Computed values

SevenNet-l3i5+D3(BJ) (machine-learned potential) predicts that CuGaPCl (space group I2<sub>1</sub>2<sub>1</sub>2<sub>1</sub>, orthorhombic) has a bulk modulus B<sub>0</sub> of 41 GPa.
DFT-PBEsol gives Sc<sub>3</sub>Al<sub>2</sub>N<sub>5</sub> (space group Immm, orthorhombic) a bulk modulus B<sub>0</sub> of 227 GPa.
PET-OMat-S (machine-learned potential) predicts that Cd2AsI (space group R3m) has a bulk modulus B<sub>0</sub> of 17 GPa.
MACE-MPA-0 (machine-learned potential) gives Li<sub>16</sub>TaNbP<sub>8</sub>O (space group R3, rhombohedral) a bulk modulus B<sub>0</sub> of 49 GPa.
When Sn (I41/amd) is measured, the bulk modulus is 52 GPa (commercial purity). DFT-r2SCAN predicts that tin (space group I4/mmm, tetragonal) has a bulk modulus B<sub>0</sub> of 39 GPa.
DFT-PBEsol predicts that In2Al2As3Sb (space group Pm) has a bulk modulus B<sub>0</sub> of 58 GPa.
DFT-PBEsol predicts that Lu<sub>3</sub>GaO<sub>6</sub> (space group R-3, rhombohedral) has a bulk modulus B<sub>0</sub> of 168 GPa.
DFT-PBE gives Na<sub>2</sub>AgAs (space group Cmcm, orthorhombic) a bulk modulus B<sub>0</sub> of 29 GPa.
PET-OMat-S (machine-learned potential) gives Fe<sub>2</sub>CoPt<sub>3</sub>Ni<sub>2</sub> (space group R3m, rhombohedral) a bulk modulus B<sub>0</sub> of 202 GPa.
rigid-ion Morse (force field) gives zinc metatitanate (space group Pna2<sub>1</sub>, orthorhombic) (remark: doubtful) a bulk modulus B<sub>0</sub> of 167 GPa.
DFT-PBE predicts that Nb2MoCN2 (space group P-6m2) has a bulk modulus B<sub>0</sub> of 310 GPa.
rigid-ion Morse (force field) predicts that MgZnGe2O6 (space group R3) has a bulk modulus B<sub>0</sub> of 189 GPa.
As measured, HfN (Fm-3m) has a bulk modulus of 306 GPa (rock salt, from single-crystal elastic constants). PET-MAD-S 1.6 (machine-learned potential) gives rock-salt HfN (space group Fm-3m) a bulk modulus B<sub>0</sub> of 232 GPa.
vdW-DF2 gives Mg<sub>2</sub>CdZn<sub>3</sub>O<sub>6</sub> (space group R3, rhombohedral) a bulk modulus B<sub>0</sub> of 106 GPa.
MACE-MPA-0 (machine-learned potential) gives Ta<sub>4</sub>NbVN<sub>6</sub> (space group P3, trigonal) a bulk modulus B<sub>0</sub> of 243 GPa.
EAM (force field) predicts that FeNi<sub>2</sub> (space group Pmmm, orthorhombic) has a bulk modulus B<sub>0</sub> of 271 GPa.